First-principles data

Y4SbBi3 (P2/c), Te substituting for Bi (site 3 of 3), 8.33% Te
functional: r²SCAN
unit-cell parameter a: 7.696 Å
lattice constant b: 8.893 Å
lattice parameter c: 7.695 Å
average of the 6 shortest interatomic distances from the doping site: 3.174 Å
volume change per atom: -0.423 %

SrPdAu4 (P-6m2), neutral Au vacancy (6-fold site), 36-atom cell, from the pure elements
functional: r²SCAN
defect formation enthalpy ΔH_f: 0.68 eV

YInSe3 (R-3, rhombohedral), neutral vacant indium site (Va_In), vs. pure elements, 30 atoms/cell
functional: r2SCAN+D3(BJ)
defect formation enthalpy ΔH_f: 5.06 eV

(111)-oriented Cs2WBr6 surface (Fm-3m, cubic), t_film = 18.3 Å
functional: r²SCAN
electronic DOS in a window of about ±0.2 eV centered on the Fermi energy: 1.432 states/eV per atom

(11-20)-oriented KAuCl2 surface (P63/mmc, hexagonal), t_film = 9.9 Å
functional: HSE06
theoretical E_g^dir: 4.829 eV

HfRhP (P31m, trigonal), neutral hafnium-on-rhodium antisite defect (Hf_Rh), vs. pure elements, 27 atoms/cell
functional: SG4
defect formation enthalpy ΔH_f: 1.46 eV

Cs2AuH5 (I4mm), (100) surface, 15.5 Å film
functional: SevenNet-l3i5 (machine-learned potential)
γ_surf: 0.15 J m-2

(110)-oriented NiCu3 surface (P4/mmm, tetragonal), t_film = 5.3 Å
functional: r²SCAN
electron work function: 4.78 eV